Crystal & Symmetry & Functional & Formation energy per atom [eV/atom] \\
\hline
Ho$_6$AsP$_4$ & Cmcm & r2SCAN & -1.7 \\